formula; space group; theory; formation energy [eV per atom]
W17Re12; I-43m; r²SCAN; 0.07